DFT results

[r²SCAN+rVV10] (2×1) Si(100) with one chlorine atom chemisorbed on each atom of the surface dimers, etch step (*Si)2(*SiCl)SiCl → the surface without it + SiCl2(g) (SiCl2 leaving, with its neighbour's Cl; biaxially strained by -2%), 1.14 nm² surface cell (remark: this method missed its lab check on barriers; for the first to leave a perfect terrace; the product is barely a minimum): reverse barrier (from the adsorbed products) = 0.03 eV
[G0W0@r²SCAN + r²SCAN relaxation energies] germanium, Cl at a substitutional site (remark: an unsure finite-size correction; spin-orbit coupling matters here, and is left out; a charge may not be stable; not converged with the cell's size; not checked against measurements): transition level above valence band (+1/0) = 0.37 eV